Computed values

compound	case	functional	shortest Mo–O bond length [Å]	distance from Mo to its farthest bonded O neighbor [Å]	shortest Mo–Cl bond length [Å]	distance from Mo to its farthest bonded Cl neighbor [Å]	Mo(adsorbate)-P(surface) bond distance [Å]	height along the surface normal, measured from the adsorbate-free slab's topmost heavy atom [Å]
bare InP(110)	Mo atom (bonded to 2 O and 2 Cl, and to P of the surface) of intact adsorbed MoO2Cl2, coverage 0.68 per nm²	r²SCAN+rVV10	1.72	1.74	2.28	2.42	2.56	1.5